DFT results

r²SCAN run on Ca2AlGaSb2O10 (C2) finished: electron effective mass m* = 0.39 m_e
r²SCAN run on ordered Ga0.5In0.5S (R3m, rhombohedral) finished: electron effective mass m* = 0.26 m_e
HISS+SOC run on Cd3SSeTe (Cm) finished: electron effective mass m* = 0.13 m_e
EV93 run on Ca2OsO6 (P-3) finished: electron effective mass m* = 1.23 m_e
r²SCAN run on MoTl6O12 (R-3, rhombohedral) finished: electron effective mass m* = 0.18 m_e
r²SCAN run on PdSr2Se (R-3m, rhombohedral) finished: electron effective mass m* = 0.21 m_e
LAK run on ordered In0.75Ga0.25Se0.25S0.75 (Pm, monoclinic) finished: electron effective mass m* = 0.57 m_e
r²SCAN run on InCdMoF6 (P312, trigonal) finished: electron effective mass m* = 0.67 m_e
PBEsol run on Sr2AuO2Br (R-3m) finished: electron effective mass m* = 0.60 m_e
PBEsol run on Cs3LuBrCl5 (P1) finished: electron effective mass m* = 0.42 m_e
r²SCAN run on NbLaCa2O6 (I4/m, tetragonal) finished: electron effective mass m* = 0.97 m_e
HSE06 run on Sn2CdBr6 (C2/m, monoclinic) finished: electron effective mass m* = 0.54 m_e
rev-vdW-DF2 run on Au4H4SeS3 (Cm) finished: electron effective mass m* = 0.43 m_e
rVV10 run on SrCdAsI (R-3m) finished: electron effective mass m* = 0.11 m_e
PBEsol run on ScInAl2O6 (P-3m1) finished: electron effective mass m* = 0.43 m_e
HSE06+D3(BJ) run on BaSe2O6 (R3, rhombohedral) finished: electron effective mass m* = 1.68 m_e